First-principles data

hybrid DFT (HSE06) predicts that tetragonal Na4Li2Co2O5 (P42/mnm) has a formation energy of -1.37 eV per atom.
r²SCAN+rVV10 gives the (201) surface of NiS2 (Pnnm) a surface energy σ of 0.87 J/m^2.